{"formula": "Ba2LuPO6", "sg": "Fm-3m, #225", "case": "+1.6% biaxial strain in the (001) plane, other dimensions held", "xc": "PET-MAD-S 1.6 (machine-learned potential)", "lowest q = 0 optical phonon frequency ν_opt (minus sign if imaginary) [cm^-1]": 137.8}
{"formula": "Pt3Au6ZnHg2", "sg": "Cmm2, #35", "case": "-2% biaxial strain in the (100) plane", "xc": "PET-OMat-S (machine-learned potential)", "lowest q = 0 optical phonon frequency ν_opt (minus sign if imaginary) [cm^-1]": 40.55}
{"formula": "Sn7Si", "sg": "R3m, #160", "case": "+1.5% biaxial strain in the (11-20) plane", "xc": "DFT-PBEsol", "lowest q = 0 optical phonon frequency ν_opt (minus sign if imaginary) [cm^-1]": 29.27}
{"formula": "PbLaO2Br", "sg": "I4mm, #107", "xc": "DFT-r2SCAN", "lowest q = 0 optical phonon frequency ν_opt (minus sign if imaginary) [cm^-1]": 65.61, "mean phonon thermal conductivity κph at a temperature of 300 K [W/mK]": 4.080, "phonon thermal conductivity perpendicular to the c-axis at room temperature [W/mK]": 5.802, "lattice contribution to the c-axis thermal conductivity at room temperature [W/mK]": 0.636, "Tr(κL)/3 at room temperature with zero isotopic mass variance [W/mK]": 4.097}
{"formula": "Zn2CdHgS3Se", "sg": "Amm2, #38", "case": "+2.25% biaxial strain in the (100) plane", "xc": "Stillinger-Weber (force field)", "lowest q = 0 optical phonon frequency ν_opt (minus sign if imaginary) [cm^-1]": 62.99}
{"formula": "AuSbF6", "sg": "R-3", "xc": "SevenNet-l3i5 (machine-learned potential)", "lowest q = 0 optical phonon frequency ν_opt (minus sign if imaginary) [cm^-1]": 51.90}
{"formula": "ZrTiCu4In2", "sg": "P4/mmm, #123", "xc": "HSEsol", "lowest q = 0 optical phonon frequency ν_opt (minus sign if imaginary) [cm^-1]": 66.12}
{"formula": "CoTe5", "sg": "P2/m, #10", "case": "at 1 GPa", "xc": "DFT-r2SCAN", "lowest q = 0 optical phonon frequency ν_opt (minus sign if imaginary) [cm^-1]": -34.97}
{"formula": "ZrTe", "sg": "P-6m2, #187", "case": "+0.8% biaxial strain in the (10-10) plane", "xc": "DFT-PBEsol", "lowest q = 0 optical phonon frequency ν_opt (minus sign if imaginary) [cm^-1]": 203.8}
{"formula": "Hg3SSe2", "sg": "P3m1", "case": "on the lattice of Cd3SSe2", "xc": "MACE-MPA-0 (machine-learned potential)", "lowest q = 0 optical phonon frequency ν_opt (minus sign if imaginary) [cm^-1]": 14.18}
{"formula": "KNa2ZnH5", "sg": "Immm, #71", "xc": "r2SCAN+D4", "lowest q = 0 optical phonon frequency ν_opt (minus sign if imaginary) [cm^-1]": 85.06, "mean clamped-ion dielectric constant": 3.818, "n∞ (orientational average)": 1.954}
{"formula": "YGa3N4", "sg": "Pmm2, #25", "xc": "DFT-r2SCAN", "lowest q = 0 optical phonon frequency ν_opt (minus sign if imaginary) [cm^-1]": 113.3, "mean clamped-ion dielectric constant": 6.121, "n∞ (orientational average)": 2.474}